Calculated properties

Crystal  Case  Functional  Remark  Electron affinity E_vac − E_C (bulk E_C, surface with positive bound polarization charge) [eV]  Bulk-referenced electron affinity (negative polarization face) [eV]
Pca2_1 Hf0.5Zr0.5O2 (100) slab in vacuum (2 cation layers)  polarization along c, alternating Hf and Zr planes, 2 O per 26 Å² cell on each surface replaced by 2 F each  HSE06 on r²SCAN+rVV10 geometries  not checked against measurements; the k-mesh can miss a band edge  4.93  4.88